Relaxed structures from a DFT study of an ordered monolayer of the phosphonic acid C12H27O3P (R-PO(OH)2 → RPO3H* + H*, R = dodecyl, H* on a surface anion) on bare RuO2(110)

They can include metastable forms, forms that only their symmetry keeps from distorting, and reference structures, such as a clean host or a free molecule. Many lattices were held, and may come from another functional. Learned potentials proposed many of the starting structures, and made any amorphous part.

A slab (24 C, 54 H, 30 O, 2 P and 12 Ru atoms), relaxed in rev-vdW-DF2 with the first 12 atoms held:
122
Lattice="5.1393 -3.4846 0 3.544 5.2269 0 0 0 48" pbc="T T F"
O 2.57 -1.742 1
O 0 0 1
Ru 3.855 -2.614 2.229
O 4.937 -1.017 2.229
Ru 1.285 -0.871 2.229
O 2.367 0.725 2.229
Ru 4.342 0.871 2.229
O 6.316 1.017 2.229
Ru 1.772 2.613 2.229
O 3.747 2.759 2.229
O 2.57 -1.742 3.457
O 0 0 3.457
O 6.902 -0.881 4.148
O 4.335 0.856 4.146
O 4.536 -1.61 5.407
Ru 5.623 -0.008 5.383
O 1.964 0.132 5.402
O 6.704 1.593 5.377
Ru 3.051 1.735 5.379
O 4.139 3.333 5.372
Ru 6.108 3.476 5.395
Ru 3.537 5.216 5.4
O 4.331 0.881 6.625
O 1.783 2.604 6.632
O 6.078 3.444 7.322
O 3.51 5.156 7.346
O 4.902 -1.072 8.468
Ru 6.866 -0.902 8.569
O 2.356 0.703 8.587
Ru 4.327 0.81 8.553
O 6.282 0.994 8.581
Ru 7.377 2.572 8.572
Ru 4.799 4.311 8.585
O 3.713 2.68 8.67
O 8.661 1.716 9.709
O 2.576 -1.738 9.908
H 3.005 -1.068 10.498
O 6.66 -0.829 10.632
O 4.383 0.437 10.611
H 0.483 -0.126 11.133
P 5.652 0.083 11.427
H 2.858 2.704 11.578
O 6.509 1.312 11.848
O 1.077 -0.257 11.962
O 3.526 2.619 12.331
H 6.117 2.102 12.469
H 4.525 -1.654 12.612
C 5.191 -0.83 12.915
P 4.419 3.759 12.938
H 6.139 -1.292 13.248
O 5.746 3.141 13.317
H 3.567 0.358 13.718
H 7.796 1.391 14.042
C 4.549 -0.018 14.053
H 5.164 0.871 14.284
C 3.608 4.434 14.386
H 0.696 0.044 14.734
H 3.83 -1.791 15.045
H 2.795 2.568 15.14
C 4.373 -0.872 15.316
C 3.366 3.436 15.518
H 5.369 -1.182 15.693
H 4.334 3.04 15.878
H 2.636 0.191 16.041
H 6.774 0.985 16.291
C 3.604 -0.173 16.441
C 7.746 0.609 16.669
H 4.152 0.731 16.773
H 8.303 1.504 17.007
H 6.339 3.24 17.297
H 1.822 2.266 17.518
C 3.336 -1.084 17.643
C 2.362 3.17 17.856
H 4.301 -1.448 18.05
H 3.334 2.814 18.253
H 1.568 -0.06 18.358
H 5.745 0.721 18.57
C 2.535 -0.419 18.765
C 6.712 0.361 18.974
H 3.069 0.486 19.113
H 7.254 1.267 19.31
H 5.276 2.984 19.614
H 5.914 -1.455 19.835
C 2.265 -1.336 19.96
C 6.451 -0.548 20.172
H 3.23 -1.693 20.373
H 2.279 2.582 20.581
H 0.489 -0.316 20.662
H 4.688 0.492 20.866
C 1.455 -0.671 21.075
C 5.652 0.133 21.28
H 1.986 0.237 21.421
H 6.192 1.04 21.614
H 4.2 2.733 21.923
H 4.833 -1.67 22.153
C 4.73 3.641 22.269
C 5.38 -0.767 22.483
H 5.696 3.287 22.681
H 6.343 -1.13 22.895
H 8.091 1.17 22.981
H 3.626 0.292 23.17
C 3.92 4.301 23.387
C 4.589 -0.065 23.586
H 0.905 -0.02 23.739
H 5.137 0.843 23.9
H 3.119 2.475 24.219
H 3.773 -1.853 24.494
C 3.661 3.37 24.573
C 4.316 -0.94 24.808
H 4.631 3.002 24.959
H 5.279 -1.291 25.23
H 7.036 0.903 25.357
H 2.562 0.135 25.472
C 2.877 4.025 25.709
C 3.516 -0.228 25.9
H 3.42 4.889 26.124
H 4.067 0.676 26.223
H 2.694 3.316 26.533
H 6.2 3.215 26.821
C 3.232 -1.116 27.11
H 4.169 -1.464 27.575
H 2.654 -0.582 27.88

A slab (24 C, 54 H, 30 O, 2 P and 12 Ru atoms), relaxed in rev-vdW-DF2 with the first 12 atoms held:
122
Lattice="5.1393 -3.4846 0 3.544 5.2269 0 0 0 48" pbc="T T F"
O 2.57 -1.742 1
O 0 0 1
Ru 3.855 -2.614 2.229
O 4.937 -1.017 2.229
Ru 1.285 -0.871 2.229
O 2.367 0.725 2.229
Ru 4.342 0.871 2.229
O 6.316 1.017 2.229
Ru 1.772 2.613 2.229
O 3.747 2.759 2.229
O 2.57 -1.742 3.457
O 0 0 3.457
O 6.907 -0.869 4.149
O 4.342 0.869 4.148
Ru 2.57 -1.743 5.401
O 4.541 -1.602 5.397
Ru 0.002 -0.002 5.399
Ru 5.626 0.001 5.386
O 1.972 0.14 5.388
O 6.713 1.601 5.395
Ru 3.055 1.743 5.382
O 4.144 3.342 5.388
O 4.327 0.883 6.628
O 1.779 2.603 6.641
O 6.102 3.489 7.337
O 3.56 5.208 7.338
O 4.914 -1.034 8.507
O 6.298 1.045 8.516
Ru 7.404 2.607 8.547
Ru 6.871 -0.846 8.586
O 2.352 0.754 8.627
Ru 4.325 0.858 8.559
O 3.715 2.733 8.635
Ru 4.818 4.348 8.58
O 5.142 -3.472 9.761
O 6.138 3.455 9.82
O 6.667 -0.584 10.647
O 4.383 0.66 10.558
H 6.036 2.91 10.663
H 0.32 0.06 10.843
P 5.649 0.367 11.415
H 2.79 2.872 11.631
O 6.357 1.679 11.796
O 0.897 -0.041 11.983
O 3.435 2.82 12.416
H 4.554 -1.396 12.563
H 5.918 2.666 12.83
C 5.18 -0.555 12.904
P 4.239 4.054 12.967
H 6.126 -1.004 13.259
O 5.585 3.419 13.467
H 3.502 0.576 13.681
C 4.489 0.23 14.033
H 7.628 1.622 14.104
H 5.068 1.137 14.277
C 3.45 4.684 14.442
H 0.522 0.308 14.783
H 3.806 -1.554 15.042
H 2.683 2.802 15.199
C 4.321 -0.617 15.302
C 3.237 3.682 15.574
H 5.32 -0.898 15.693
H 4.214 3.307 15.93
H 2.553 0.418 15.998
H 6.637 1.217 16.345
C 3.522 0.073 16.413
C 7.61 0.845 16.725
H 4.049 0.987 16.749
H 8.161 1.741 17.069
H 2.718 -1.743 17.269
H 6.83 -0.989 17.565
C 3.253 -0.838 17.617
C 7.368 -0.085 17.908
H 4.218 -1.197 18.027
H 1.479 0.18 18.329
H 3.201 3.044 18.303
H 5.612 0.949 18.624
C 2.445 -0.179 18.738
C 6.578 0.586 19.028
H 2.977 0.725 19.093
H 7.121 1.488 19.368
H 5.179 3.222 19.579
H 5.774 -1.232 19.879
C 2.172 -1.102 19.929
C 6.312 -0.327 20.221
H 3.136 -1.465 20.339
H 0.4 -0.079 20.641
H 2.138 2.799 20.631
H 4.55 0.715 20.914
C 1.366 -0.439 21.049
C 5.512 0.352 21.329
H 1.9 0.465 21.399
H 6.054 1.256 21.668
H 4.103 2.965 21.895
H 4.685 -1.452 22.195
C 4.639 3.869 22.242
C 5.233 -0.55 22.53
H 5.605 3.509 22.651
H 6.194 -0.916 22.943
H 8.009 1.41 22.959
H 3.482 0.515 23.211
C 3.835 4.531 23.363
C 4.441 0.153 23.63
H 0.827 0.205 23.72
H 4.992 1.058 23.947
H 3.023 2.707 24.185
H 3.61 -1.629 24.534
C 3.567 3.598 24.545
C 4.158 -0.721 24.851
H 4.533 3.224 24.934
H 5.117 -1.079 25.277
H 6.942 1.134 25.325
H 2.413 0.375 25.507
C 7.92 0.768 25.68
C 3.359 -0.003 25.941
H 8.464 1.631 26.098
H 3.919 0.891 26.274
H 2.594 3.542 26.502
H 6.013 3.445 26.842
C 3.053 -0.896 27.143
H 3.982 -1.257 27.614
H 2.474 -0.36 27.912

A slab (24 C, 54 H, 42 O, 2 P and 18 Ru atoms), relaxed in rev-vdW-DF2 with the first 18 atoms held:
140
Lattice="-1.5952 8.7116 0 -6.1137 -3.4846 0 0 0 48" pbc="T T F"
O 0 0 1
O -2.569 1.742 1
O -5.139 3.484 1
O -6.316 -1.017 2.229
Ru -4.341 -0.871 2.229
O -2.367 -0.726 2.229
Ru -1.285 0.871 2.229
O -4.937 1.017 2.229
Ru -3.854 2.613 2.229
O -2.772 4.21 2.229
Ru -6.424 4.356 2.229
Ru -0.797 4.356 2.229
O -5.341 5.952 2.229
Ru -3.367 6.098 2.229
O -1.393 6.244 2.229
O 0 0 3.457
O -2.569 1.742 3.457
O -5.139 3.484 3.457
O -4.339 -0.866 4.147
O -6.908 0.873 4.144
O -3.364 6.102 4.146
Ru -6.111 -3.48 5.399
Ru -3.056 -1.739 5.376
O -1.969 -0.137 5.394
Ru -5.625 0.005 5.379
O -4.538 1.604 5.394
Ru -2.567 1.748 5.406
O -0.596 1.886 5.392
O -7.107 3.347 5.392
Ru -5.135 3.489 5.404
O -3.167 3.63 5.391
Ru -2.077 5.229 5.376
O -5.735 5.371 5.387
O -4.347 -0.864 6.625
O -0.801 4.354 6.633
O -3.358 6.091 6.619
O -0.003 0.009 7.327
O -5.131 3.473 7.339
O -2.556 1.772 7.358
O -2.349 -0.702 8.509
Ru -6.45 4.328 8.54
O -5.366 5.933 8.513
Ru -3.394 6.114 8.542
O -6.28 -1 8.605
Ru -4.311 -0.87 8.56
Ru -6.894 0.881 8.562
Ru -1.283 0.902 8.586
O -4.915 1.008 8.571
Ru -3.831 2.611 8.602
O -2.761 4.241 8.626
O -1.42 6.238 8.574
O -2.534 1.776 9.777
O -5.169 3.499 9.828
O -7.704 5.208 9.819
O -4.101 -0.927 10.602
O -6.719 0.961 10.574
O -3.598 6.246 10.595
H -5.136 4.036 10.678
H -7.194 5.462 10.665
H -2.129 2.241 11.056
P -4.945 6.641 11.353
O -5.823 5.402 11.545
H -2.725 5.573 11.621
P -1.159 4.067 11.938
O -1.762 2.626 11.979
O -2.232 5.111 12.405
H -2.361 7.744 12.418
H -5.116 2.541 12.624
H -1.844 0.412 12.664
H -5.188 0.001 12.789
C -2.792 -1.522 12.979
C -1.582 -0.585 13.054
C -5.999 0.633 13.186
H -3.665 -1.096 13.501
C -5.48 2.033 13.536
H -4.161 6.243 13.503
H -6.308 2.649 13.931
H -6.406 0.133 14.084
H -3.504 1.386 14.106
H -6.719 5.196 14.059
H -6.147 -2.089 14.215
H -3.541 3.913 14.207
C -1.085 -0.468 14.498
C -4.349 1.937 14.56
C -5.95 -3.085 14.656
H -2.47 7.228 14.888
H -1.895 -0.064 15.136
C -3.84 3.285 15.066
H -4.69 1.331 15.424
H -1.857 2.55 15.499
H -4.66 3.825 15.581
H -1.771 5.068 15.691
H -5.024 6.207 15.758
H -4.445 -1.063 15.851
C -2.655 3.118 16.018
C -5.524 -2.924 16.117
C -4.278 -2.058 16.31
C -2.079 4.431 16.544
H -6.939 4.787 16.557
H -0.248 0.994 16.697
H -2.96 2.485 16.877
H -6.214 0.17 16.955
H -2.872 4.996 17.073
H -6.076 2.668 17.176
H -3.381 7.246 17.417
H -2.793 -0.021 17.503
C -0.891 4.224 17.484
C -3.883 -1.873 17.776
C -2.632 -1.014 17.969
C -6.414 2.041 18.025
H -5.314 5.845 18.237
H -4.729 -1.421 18.33
H -1.205 3.583 18.332
H -4.46 1.235 18.479
H -7.208 2.621 18.533
H -4.307 3.745 18.666
C -5.248 1.823 18.989
H -1.132 1.009 19.146
H -1.73 8.269 19.105
C -2.243 -0.828 19.435
C -4.64 3.122 19.52
C -0.988 0.023 19.633
H -5.588 1.202 19.84
H -2.692 2.298 19.939
H -3.684 6.892 19.901
H -3.087 -0.366 19.983
H -5.423 3.709 20.04
H -2.466 4.81 20.142
C -3.46 2.894 20.465
H -6.237 5.997 20.792
H -5.742 -1.324 20.87
C -2.834 4.191 20.978
C -0.624 0.234 21.103
C -5.539 -2.321 21.297
H -3.793 2.276 21.32
H -3.568 4.794 21.538
H -1.501 0.643 21.638
H -1.981 3.993 21.648
H -2.011 7.963 21.568
H -5.296 -2.187 22.362

A slab (24 C, 54 H, 42 O, 2 P and 18 Ru atoms), relaxed in rev-vdW-DF2 with the first 18 atoms held:
140
Lattice="7.7089 -5.2269 0 3.544 5.2269 0 0 0 48" pbc="T T F"
O 5.139 -3.485 1
O 2.57 -1.742 1
O 0 0 1
Ru 6.424 -4.356 2.229
O 7.507 -2.76 2.229
Ru 3.855 -2.614 2.229
O 4.937 -1.017 2.229
Ru 1.285 -0.871 2.229
Ru 6.911 -0.871 2.229
O 8.886 -0.725 2.229
O 2.367 0.725 2.229
Ru 4.342 0.871 2.229
O 6.316 1.017 2.229
Ru 1.772 2.613 2.229
O 3.747 2.759 2.229
O 5.139 -3.485 3.457
O 2.57 -1.742 3.457
O 0 0 3.457
O 9.483 -2.607 4.144
O 6.915 -0.868 4.143
O 4.347 0.875 4.146
Ru 5.143 -3.481 5.41
O 7.113 -3.34 5.392
Ru 2.575 -1.737 5.4
Ru 8.197 -1.737 5.377
O 4.546 -1.598 5.393
O 9.285 -0.137 5.394
Ru 0.004 0.006 5.404
Ru 5.633 0.003 5.378
O 1.974 0.146 5.387
O 6.717 1.604 5.394
Ru 3.06 1.747 5.374
O 4.145 3.348 5.392
O 9.47 -2.605 6.621
O 6.919 -0.874 6.633
O 4.348 0.866 6.618
O 7.699 -5.209 7.336
O 2.589 -1.744 7.327
O 5.15 -3.483 7.368
O 2.359 0.7 8.518
Ru 4.332 0.891 8.546
Ru 1.796 2.597 8.546
O 3.752 2.775 8.489
Ru 4.824 4.335 8.535
Ru 6.415 -4.343 8.608
O 7.529 -2.733 8.634
Ru 3.874 -2.613 8.597
O 4.943 -0.985 8.582
Ru 6.912 -0.85 8.565
O 8.887 -0.742 8.613
O 6.307 1.028 8.559
O 5.165 -3.439 9.777
O 6.095 3.492 9.812
O 3.564 5.194 9.839
O 6.799 -0.648 10.577
O 4.241 1.083 10.585
O 2.031 2.448 10.604
H 2.582 -1.147 10.658
H 0.499 0.237 10.674
H 5.676 -3.005 11.081
P 2.904 1.338 11.342
O 2.099 0.05 11.523
H 8.958 -1.986 11.618
P 6.902 -1.326 11.932
O 6.143 -2.699 11.972
H 3.311 4.066 12.324
O 8.392 -1.544 12.362
H 6.632 1.722 12.579
C 3.182 2.004 12.992
H 4.804 3.458 13.027
H 5.162 -0.21 13.053
C 3.708 3.433 13.135
C 6.243 -0.306 13.243
H 8.02 0.945 13.355
C 6.924 1.059 13.414
H 2.179 1.927 13.45
H 3.811 1.276 13.531
H 7.639 -4.366 13.84
H 3.372 -1.482 14.202
H 6.354 -0.912 14.162
H 9.878 -1.217 14.52
C 3.274 4.03 14.475
C 0.213 0.232 14.707
H 1.319 0.245 14.754
C 6.549 1.686 14.761
H 5.451 1.78 14.839
H 4.742 -2.278 14.999
C 3.64 -2.177 15.022
H 3.626 3.384 15.304
H 7.689 -2.314 15.468
H 6.846 0.991 15.571
H 3.527 0.493 15.841
H 9.786 0.879 15.906
C 7.347 -4.391 15.988
C 7.887 -3 16.317
H 8.99 -3.047 16.412
C 3.204 -1.583 16.363
H 5.643 3.707 16.389
H 4.893 -0.259 16.681
C 3.787 -0.203 16.664
H 7.558 -5.069 16.84
H 3.483 -2.281 17.177
H 7.691 -0.337 17.151
H 6.193 -2.344 17.497
H 3.574 2.461 17.48
C 7.294 -2.419 17.6
C 7.864 -1.053 17.98
H 2.177 0.418 17.968
C 3.284 0.377 17.987
H 8.964 -1.129 18.085
H 4.942 1.731 18.329
C 3.835 1.767 18.304
H 7.469 -3.13 18.432
H 3.545 -0.316 18.811
H 7.64 1.599 18.838
H 3.554 4.422 19.108
H 6.166 -0.419 19.164
C 7.267 -0.489 19.27
H 2.204 2.35 19.599
C 3.311 2.334 19.623
C 7.827 0.878 19.659
H 8.928 0.812 19.755
C 3.828 3.738 19.936
H 4.935 3.727 19.964
H 7.444 -1.206 20.096
H 3.585 1.649 20.45
H 4.099 -1.691 20.557
H 7.68 -4.04 20.741
H 6.137 1.506 20.852
C 7.236 1.429 20.958
H 9.896 -0.925 21.225
C 4.271 -2.438 21.35
C 3.293 4.303 21.253
C 7.967 -4.739 21.546
H 5.36 -2.502 21.51
H 1.358 0.506 21.619
H 7.412 0.701 21.772
H 3.578 3.626 22.08
H 3.816 -2.053 22.276
H 7.559 -4.346 22.491

A slab (24 C, 54 H, 42 O, 2 P and 18 Ru atoms), relaxed in rev-vdW-DF2 with the first 18 atoms held:
140
Lattice="-1.5952 8.7116 0 -6.1137 -3.4846 0 0 0 48" pbc="T T F"
O 0 0 1
O -2.569 1.742 1
O -5.139 3.484 1
O -6.316 -1.017 2.229
Ru -4.341 -0.871 2.229
O -2.367 -0.726 2.229
Ru -1.285 0.871 2.229
O -4.937 1.017 2.229
Ru -3.854 2.613 2.229
O -2.772 4.21 2.229
Ru -6.424 4.356 2.229
Ru -0.797 4.356 2.229
O -5.341 5.952 2.229
Ru -3.367 6.098 2.229
O -1.393 6.244 2.229
O 0 0 3.457
O -2.569 1.742 3.457
O -5.139 3.484 3.457
O -4.338 -0.867 4.147
O -6.907 0.873 4.144
O -3.366 6.103 4.147
Ru -6.111 -3.479 5.399
Ru -3.056 -1.739 5.379
O -1.97 -0.137 5.394
Ru -5.625 0.004 5.38
O -4.537 1.603 5.393
Ru -2.567 1.748 5.409
O -0.597 1.887 5.392
O -7.107 3.348 5.392
Ru -5.134 3.487 5.402
O -3.166 3.63 5.392
Ru -2.077 5.23 5.377
O -5.736 5.37 5.392
O -4.351 -0.859 6.631
O -6.906 0.865 6.633
O -3.361 6.096 6.621
O -0.004 0.019 7.329
O -5.135 3.457 7.338
O -2.561 1.763 7.361
O -2.349 -0.701 8.517
Ru -6.445 4.329 8.532
O -5.36 5.929 8.51
O -1.426 6.253 8.536
O -6.29 -0.993 8.637
Ru -4.312 -0.879 8.566
Ru -6.911 0.888 8.567
Ru -1.28 0.896 8.582
O -4.927 1.003 8.617
Ru -3.844 2.612 8.596
O -2.777 4.234 8.575
Ru -3.39 6.111 8.554
O -2.536 1.773 9.816
O -5.171 3.499 9.806
O -7.692 5.206 9.809
O -0.875 4.612 10.527
O -4.068 -1.007 10.625
O -3.544 6.208 10.573
H -5.152 4.02 10.678
H -7.232 5.441 10.674
H -2.12 2.154 10.795
P -4.856 6.544 11.358
O -5.74 5.31 11.554
H -4.857 -0.126 11.678
O -1.505 2.543 11.868
P -0.828 3.914 11.9
O -5.438 0.335 12.379
H -2.016 0.416 12.439
H -1.678 5.994 12.58
H -2.377 7.878 12.585
C -2.8 -1.534 12.982
C -1.717 -0.456 13.038
H -2.679 4.629 13.107
C -1.643 5.008 13.071
H -3.739 -1.173 13.436
H -4.1 6.286 13.565
H -6.362 -1.795 13.906
H -6.031 3.4 13.898
H -5.034 1.982 14.243
H -7.018 5.496 14.37
C -1.453 -0.008 14.48
C -1.064 5.141 14.486
C -0.205 0.863 14.636
C -5.925 2.538 14.586
H -2.339 0.546 14.85
H -0.871 4.145 14.927
H -1.855 5.596 15.109
H -2.954 7.813 15.135
H -4.506 4.753 15.428
H -4.91 -0.38 15.472
H -3.564 3.346 15.946
C -6.163 -2.051 16.047
H -4.011 -1.799 16.023
C -5.715 3.057 16.009
C -4.912 -1.189 16.23
C -4.475 3.935 16.176
H -0.946 2.036 16.296
H -6.608 3.639 16.313
H -5.658 2.204 16.714
H -6.147 -2.879 16.785
H -3.146 6.233 17.015
H -3.546 1.096 17.052
C -4.798 -0.574 17.625
H -2.648 -0.316 17.614
C -4.363 4.538 17.578
H -2.219 4.833 17.567
H -5.702 0.034 17.831
C -3.552 0.292 17.814
H -5.277 5.127 17.791
C -3.134 5.423 17.772
H -4.351 3.722 18.326
H -4.802 -1.381 18.384
H -2.198 2.583 18.609
H -1.807 7.731 18.577
H -6.996 2.829 19.079
C -3.445 0.917 19.206
H -1.296 1.185 19.198
C -3.027 6.046 19.165
C -1.78 6.914 19.326
H -4.352 1.522 19.407
C -2.203 1.792 19.384
H -3.931 6.652 19.37
H -3.021 5.244 19.928
H -3.443 0.116 19.972
H -6.515 5.705 20.087
H -0.85 4.125 20.168
H -5.585 4.291 20.585
C -1.612 7.517 20.721
H -6.054 -0.752 20.789
C -2.104 2.44 20.766
C -6.471 4.899 20.845
C -0.863 3.321 20.923
H -3.015 3.041 20.951
H -2.505 8.121 20.974
H -2.101 1.65 21.54
H -1.571 6.702 21.47
H -0.82 3.793 21.917
C -6.286 5.509 22.233
H -5.381 6.136 22.282
H -5.552 -2.571 22.509
H -6.191 4.724 23.001

A slab (24 C, 54 H, 42 O, 2 P and 18 Ru atoms), relaxed in rev-vdW-DF2 with the first 18 atoms held:
140
Lattice="7.7089 -5.2269 0 3.544 5.2269 0 0 0 48" pbc="T T F"
O 5.139 -3.485 1
O 2.57 -1.742 1
O 0 0 1
Ru 6.424 -4.356 2.229
O 7.507 -2.76 2.229
Ru 3.855 -2.614 2.229
O 4.937 -1.017 2.229
Ru 1.285 -0.871 2.229
Ru 6.911 -0.871 2.229
O 8.886 -0.725 2.229
O 2.367 0.725 2.229
Ru 4.342 0.871 2.229
O 6.316 1.017 2.229
Ru 1.772 2.613 2.229
O 3.747 2.759 2.229
O 5.139 -3.485 3.457
O 2.57 -1.742 3.457
O 0 0 3.457
O 9.49 -2.596 4.144
O 6.927 -0.859 4.14
O 4.353 0.887 4.142
Ru 5.149 -3.469 5.404
O 7.119 -3.33 5.375
Ru 2.583 -1.73 5.403
Ru 8.202 -1.73 5.376
O 4.552 -1.586 5.368
O 9.292 -0.126 5.414
Ru 0.012 0.014 5.403
Ru 5.641 0.009 5.366
O 1.983 0.152 5.374
O 6.721 1.613 5.401
Ru 3.063 1.754 5.369
O 4.155 3.355 5.408
O 9.473 -2.6 6.618
O 6.918 -0.865 6.628
O 4.354 0.859 6.599
O 7.738 -5.151 7.345
O 5.184 -3.419 7.345
O 2.616 -1.684 7.333
O 3.776 2.813 8.445
Ru 4.395 0.942 8.503
O 6.359 1.094 8.514
Ru 1.825 2.646 8.54
Ru 6.451 -4.303 8.624
Ru 3.908 -2.558 8.603
O 4.959 -0.942 8.629
Ru 1.304 -0.82 8.576
Ru 6.936 -0.798 8.558
O 8.91 -0.708 8.58
O 2.431 0.765 8.581
O 7.561 -2.679 8.661
O 0.028 0.03 9.684
O 5.19 -3.425 9.802
O 6.087 3.479 9.996
H 5.566 2.721 10.397
O 6.867 -0.551 10.585
O 4.444 1.385 10.608
O 2.094 2.494 10.632
H 5.605 -2.921 11.049
H 2.613 -0.605 11.022
P 3.108 1.564 11.373
H 8.89 -2.01 11.653
O 2.514 0.152 11.71
P 6.857 -1.247 11.935
O 5.957 -2.521 11.976
H 3.388 4.319 12.263
O 8.317 -1.607 12.399
H 6.779 1.817 12.58
C 3.295 2.266 13.01
H 5.191 -0.037 13.071
C 3.766 3.719 13.11
H 4.866 3.762 13.05
C 6.269 -0.184 13.249
H 8.103 0.978 13.389
C 7.012 1.144 13.426
H 2.284 2.163 13.442
H 3.942 1.585 13.586
H 7.726 -4.059 13.803
H 3.513 -1.39 14.152
H 6.354 -0.796 14.166
H 9.892 -0.875 14.424
C 3.289 4.34 14.425
C 7.979 -4.702 14.668
H 1.376 0.497 14.727
C 6.636 1.803 14.755
H 5.539 1.921 14.82
H 4.845 -2.186 15.007
C 3.744 -2.066 14.998
H 3.59 3.689 15.27
H 7.833 -2.021 15.443
H 6.907 1.118 15.582
H 3.64 0.632 15.751
H 6.317 -4.006 15.865
C 7.419 -4.087 15.95
C 8.006 -2.717 16.287
C 3.28 -1.428 16.308
H 2.176 -1.344 16.299
H 9.107 -2.803 16.38
C 3.881 -0.053 16.589
H 4.986 -0.126 16.615
H 7.604 -4.777 16.798
H 3.52 -2.108 17.149
H 7.904 -0.058 17.109
H 3.693 2.634 17.371
H 6.337 -2.014 17.474
C 7.436 -2.12 17.573
C 8.045 -0.77 17.946
H 2.275 0.617 17.873
C 3.381 0.558 17.898
H 9.141 -0.88 18.061
C 3.953 1.942 18.197
H 5.06 1.891 18.212
H 7.593 -2.834 18.406
H 3.625 -0.126 18.734
H 7.908 1.893 18.758
H 3.715 4.608 19.001
H 6.358 -0.069 19.106
C 7.456 -0.172 19.223
C 3.451 2.523 19.519
H 2.344 2.553 19.507
C 8.054 1.184 19.596
H 9.15 1.083 19.716
C 3.991 3.919 19.825
H 5.098 3.894 19.837
H 7.603 -0.881 20.061
H 3.725 1.836 20.345
H 4.399 -1.363 20.43
H 7.915 -3.855 20.649
H 6.364 1.894 20.742
C 7.458 1.782 20.871
H 10.086 -0.712 21.133
C 3.483 4.49 21.15
C 4.532 -2.097 21.243
H 5.615 -2.194 21.421
C 0.485 0.66 21.445
H 1.585 0.65 21.505
H 7.594 1.068 21.705
H 3.759 3.802 21.97
H 4.076 -1.675 22.152
H 7.807 -4.17 22.397

A slab (12 C, 27 H, 27 O, 1 P and 12 Ru atoms), relaxed in rev-vdW-DF2 with the first 12 atoms held:
79
Lattice="0.9744 6.9692 0 -5.1393 3.4846 0 0 0 48" pbc="T T F"
O 0 0 1
O -2.569 1.742 1
Ru -1.285 0.871 2.229
O -0.202 2.467 2.229
Ru -3.854 2.613 2.229
O -2.772 4.21 2.229
Ru -0.797 4.356 2.229
Ru -3.367 6.098 2.229
O -1.393 6.244 2.229
O -3.962 7.986 2.229
O 0 0 3.457
O -2.569 1.742 3.457
O -0.801 4.357 4.146
O -3.365 6.096 4.146
Ru -0.001 0.003 5.403
Ru -2.567 1.743 5.403
O -0.597 1.886 5.397
O -3.169 3.624 5.404
Ru -2.083 5.227 5.382
O -0.997 6.828 5.381
Ru -4.65 6.973 5.378
O -3.565 8.573 5.391
O -0.786 4.35 6.632
O -3.378 6.107 6.629
O 0.939 6.953 7.342
O -1.599 8.674 7.341
O -2.803 4.161 8.482
O -1.395 6.242 8.536
Ru -2.918 9.528 8.541
O -0.203 2.467 8.612
Ru -0.831 4.344 8.572
Ru -3.366 6.06 8.567
Ru -0.317 7.834 8.585
O -3.995 7.938 8.629
O -1.634 8.724 9.82
O -4.144 10.423 9.813
O -1.017 4.455 10.575
O -3.2 5.915 10.555
H -2.578 2.296 10.678
H -4.656 3.681 10.682
P -2.347 4.836 11.33
O -3.185 3.583 11.603
H -0.922 7.272 11.733
H 0.205 6.235 12.619
C -0.779 6.733 12.686
C -1.878 5.674 12.849
H -0.591 2.313 12.868
H -2.815 6.139 13.2
H -1.599 4.91 13.593
C -0.599 1.751 13.824
C -0.796 7.739 13.838
H -1.745 8.307 13.801
H -4.786 4.672 13.855
H 0.58 4.254 14.081
H -0.798 7.194 14.803
C -0.665 2.73 14.997
H -1.625 3.28 14.955
C 0.495 3.723 15.051
H -3.694 6.654 15.175
H -3.554 9.78 15.291
H -0.696 2.16 15.947
H -0.586 5.299 16.069
C 0.366 4.743 16.181
C -3.609 9.216 16.243
H -2.657 8.656 16.315
H -3.438 4.745 16.5
H 0.288 4.208 17.147
H 0.478 7.27 17.342
C -4.681 3.226 17.41
C -3.517 4.215 17.47
H -2.567 3.658 17.587
H -2.394 6.771 17.669
H -3.756 9.628 18.36
H -4.602 5.786 18.477
C -3.645 5.242 18.595
C -2.485 6.236 18.629
H -1.527 5.721 18.81
H -2.616 6.991 19.421
H -3.714 4.716 19.564

A slab (12 C, 27 H, 27 O, 1 P and 12 Ru atoms), relaxed in rev-vdW-DF2 with the first 12 atoms held:
79
Lattice="0.9744 6.9692 0 -5.1393 3.4846 0 0 0 48" pbc="T T F"
O 0 0 1
O -2.569 1.742 1
Ru -1.285 0.871 2.229
O -0.202 2.467 2.229
Ru -3.854 2.613 2.229
O -2.772 4.21 2.229
Ru -0.797 4.356 2.229
Ru -3.367 6.098 2.229
O -1.393 6.244 2.229
O -3.962 7.986 2.229
O 0 0 3.457
O -2.569 1.742 3.457
O -0.793 4.357 4.146
O -3.368 6.102 4.146
Ru -0.001 0.002 5.403
Ru -2.567 1.742 5.403
O -0.597 1.886 5.381
O -3.167 3.626 5.39
Ru -2.083 5.226 5.379
O -0.996 6.828 5.398
Ru -4.65 6.972 5.382
O -3.564 8.574 5.404
O -0.808 4.364 6.629
O -3.355 6.091 6.632
O 0.005 0.04 7.342
O -2.534 1.762 7.342
O -0.198 2.473 8.537
Ru -3.816 2.671 8.543
O -3.927 8.034 8.484
Ru -1.279 0.881 8.586
O -2.736 4.259 8.631
Ru -0.76 4.37 8.568
Ru -3.366 6.135 8.574
O -1.391 6.248 8.615
O -2.593 1.776 9.821
O -5.101 3.478 9.815
O -0.565 4.271 10.556
O -3.544 6.263 10.577
H -2.113 8.516 10.678
H -4.168 9.929 10.681
P -4.387 7.359 11.331
O -3.529 8.601 11.6
H -0.996 1.658 11.751
H -4.752 4.478 12.63
C -0.436 1.726 12.7
C 0.149 3.137 12.855
H -1.397 6.677 12.901
H -0.625 3.841 13.208
H -4.173 6.643 13.594
H -2.248 2.053 13.826
C -1.371 1.378 13.86
H -0.002 6.22 13.891
C -0.878 6.897 13.856
H -2.761 4.874 14.124
H -0.859 1.586 14.821
C -1.811 6.602 15.031
H -2.68 7.288 14.984
C -2.301 5.155 15.093
H -1.433 4.48 15.221
H -4.279 3.186 15.34
H -1.295 6.849 15.98
H -4.168 5.577 16.107
C -3.298 4.901 16.224
C -3.782 3.454 16.294
H -2.909 2.778 16.377
H 0.435 4.946 16.558
H -2.831 5.178 17.189
H -0.47 0.381 17.376
C -4.245 8.71 17.527
C -3.762 10.158 17.457
H -1.057 3.226 17.741
H -3.374 8.038 17.654
H -4.235 3.455 18.408
H -0.975 5.65 18.522
C -0.597 3.522 18.699
C -0.112 4.97 18.65
H 0.241 2.83 18.887
H -1.345 3.367 19.492
H 0.347 5.243 19.618
